Within RPBE//rev-vdW-DF2, the reaction RuO(chd)* → Ru(chd)* + O* on Ru(10-11) (chd: 1,3-cyclohexadiene) is found to have an activation barrier from the adsorbed reactant of 0.10 eV.

BH3* → BH2* + H* on Mo(111) was studied in optB88-vdW//rev-vdW-DF2 (remark: the same calculation in rev-vdW-DF2 missed its lab check), where its activation barrier from the adsorbed reactant equals 0.30 eV and its energy of the transition state relative to the gas-phase reactant equals -2.33 eV.

the reaction Al(CH3)2Br* → Al(CH3)2* + Br* on Al/Sc-terminated Al3Sc(111) was studied in optB88-vdW//rev-vdW-DF2 (remark: the same calculation in rev-vdW-DF2 missed its lab check; the saddle is mainly another motion than the bond's breaking), where its activation barrier from the adsorbed reactant equals 0.19 eV and its energy of the transition state relative to the gas-phase reactant equals -1.33 eV.

AlF3* → AlF2* + F* on Rh(211) was studied in RPBE//rev-vdW-DF2, where its activation barrier from the adsorbed reactant equals 0.67 eV and its energy of the transition state relative to the gas-phase reactant equals -0.21 eV.

the reaction Ta(HCl)(NH2)Cl* → Ta(NH2)Cl* + HCl* on N-terminated ε-TaN(10-11) was studied in optB88-vdW//rev-vdW-DF2 (remark: the same calculation in rev-vdW-DF2 missed its lab check; a reactant or product has no intact minimum; further bonds break past the saddle), where its activation barrier from the adsorbed reactant equals 0.51 eV.

Within r2SCAN+rVV10//rev-vdW-DF2, surface decomposition of CH3CH2CH2CH2* to CH3CH2CH2CH* + H* on the Si termination of TiSi2(111) in the C54 phase (remark: the same calculation in rev-vdW-DF2 missed its lab check) is found to have an activation barrier from the adsorbed reactant of 0.93 eV.

Within optB88-vdW//rev-vdW-DF2, SiCl2CH3* → CH3* + SiCl2* on Ir(111) (remark: the same calculation in rev-vdW-DF2 missed its lab check) is found to have an activation barrier from the adsorbed reactant of 0.74 eV.

the bond scission of adsorbed Ta(CH3)2Cl that gives Ta(CH3)Cl* and CH3* on the Al-terminated (110) surface of Al3Ta was studied in r2SCAN+rVV10//rev-vdW-DF2 (remark: the same calculation in rev-vdW-DF2 missed its lab check; the saddle is mainly another motion than the bond's breaking), where its activation barrier from the adsorbed reactant equals 0.63 eV.

CH3CH(CH3)NCCH2* → CH3C(CH3)NCCH2* + H* on the Si-terminated NiSi2(111) surface was studied in RPBE//rev-vdW-DF2, where its activation barrier from the adsorbed reactant equals 1.00 eV and its energy of the transition state relative to the gas-phase reactant equals 0.08 eV.

Within optB88-vdW//rev-vdW-DF2, the dissociation of adsorbed SiIN(CH3)2 into adsorbed N(CH3)2 and SiI on the Si-terminated (112) surface of tetragonal MoSi2 (remark: the same calculation in rev-vdW-DF2 missed its lab check) is found to have an activation barrier from the adsorbed reactant of 0.19 eV.

dissociation of cyclic CH(SiH)CHCHCHCH* into (Cp)* + SiH* on Ni/Si-terminated NiSi(111) was studied in rev-vdW-DF2 (remark: this method missed its lab check), where its activation barrier from the adsorbed reactant equals 0.51 eV.

the bond scission of adsorbed SiCl2SiCl3 that gives SiCl3* and SiCl2* on the Si-terminated (10-12) surface of NbSi2 was studied in rev-vdW-DF2 (remark: this method missed its lab check; the saddle has no imaginary mode on a rigid slab), where its activation barrier from the adsorbed reactant equals 0.43 eV.